Computed values

MnIr2Sn in Fm-3m | MACE-MPA-0 (machine-learned potential) | volume: 15.7 Å³ per atom
rhombohedral SrPbH6 (strontium lead hydride) in R-3 | LDA (remark: doubtful) | lowest optical phonon at the zone centre (negative if imaginary): 96.22 cm⁻¹